Calculated properties

At the DFT (r2SCAN) level, hexagonal Co3InSn5 in P6/mmm, hexagonal shows an unscreened Drude ħω_p of 4.01 eV, a first (lowest) plasmon energy of 14.51 eV, a −Re(ε)/Im(ε) at a wavelength of 633 nm of 0.30, a solar absorptivity of the opaque material of 34 %, a luminous transmittance T_lum for a 10 nm thin film of 16 % and an average interband dielectric loss factor ε″ over the 800–2500 nm band of 51.
According to r2SCAN + SOC, monoclinic Ir2Ni8Zn in C2/m, monoclinic has a magnetocrystalline anisotropy K of 2.63 MJ/m³, a magnetocrystalline anisotropy energy of 0.21 meV per magnetic atom, a μ₀H_a of 11 T, a magnetic hardness parameter κ of 3.15, a BH_max limit of 66 kJ/m³ and a spin magnetization of 0.58 T.
According to DFT (r2SCAN), tetragonal B2LiRu2 in P4/mbm, tetragonal has a colour parameter L* of 78, a CIE 1976 a* coordinate of -1, a colour coordinate b* of 5 and a C* of 5.
At the DFT (r2SCAN) level, K2Cu3RhF12 in C2 shows an E_f of -2.11 eV/atom.
According to DFT (r2SCAN), Y3RhAu in P-1 has a density of states at the Fermi energy of 0.70 per eV per atom.
According to DFT (r2SCAN), hexagonal dilithium peroxide in P-6m2, hexagonal has a Pugh's ratio B/G of 2.07, a speed of sound (longitudinal) of 7.53 km/s, a transverse speed of sound of 4.08 km/s, an average acoustic velocity of 4.56 km/s, a Debye characteristic temperature of 674 K and a lower limit of lattice thermal conductivity of 2.2 W m⁻¹ K⁻¹.
According to DFT (r2SCAN), monoclinic Co2Ni5Pt2 in C2/m, monoclinic has an ωp of 5.23 eV, an rms electron group velocity at EF of 3.62 ×10⁵ m/s, an electrical resistivity times electron MFP of 9.01 ×10⁻¹⁶ Ω m², an ωp,min of 4.95 eV, a Drude plasma energy (maximum over directions) of 5.75 eV and a resistivity scaling figure of merit ρλ for the best axis of 7.81 ×10⁻¹⁶ Ω m².
At the DFT (r2SCAN) level, Pd6Ge2Sb in P-62m shows an imaginary part of the dielectric constant due to interband transitions at 3 eV of 11 and an imaginary part of the dielectric constant due to interband transitions at 5 eV of 7.1.